First-principles data

| crystal | system | theory | remark | ΔEB(Al 2p3/2) relative to the substrate line [eV] | Al 2p3/2 XPS shift due to initial-state effects, measured from the substrate's own peak [eV] | final-state (screening) contribution to the Al 2p3/2 binding energy shift from the substrate line [eV] |
|---|---|---|---|---|---|---|
| Al2O3(0001) (α phase, clean surface) | surface Al atom (bonded to 3 O, and to Cl of the adsorbate; 0.4 Å above the adsorbate-free surface's top heavy atom; one of 3 alike) beside intact adsorbed HfCl4, surface concentration Γ = 0.73 nm⁻² | r2SCAN ΔSCF on r2SCAN+rVV10 geometries | its lab check passed, but had no case like this; at best metastable, as a reacted form is lower | 0.42 | 0.21 | 0.21 |